vitreous ZrSiO$_4$, reaction Zr-O + NH3 → Zr-NH2 + H-O of one molecule with one Zr-O bond, for one 2.19 Å Zr–O linkage taken as typical, its attacked Zr having 7 bonds to O and its outgoing O having 1 to Si and 2 to Zr, at 102° and 105° to the linkage
functional: r2SCAN+rVV10
remark: this method missed its lab check on reaction energies; a learned potential made the glass; other bonds change too; the search is unsure in glasses with a metal; includes a lasting rearrangement of the glass
free energy of reaction (each gas at 1 bar, 25 °C): 1.11 eV
free energy of reaction (each gas at 1 bar, 400 °C): 1.78 eV
free energy of reaction (each gas at 1 bar, 900 °C): 2.61 eV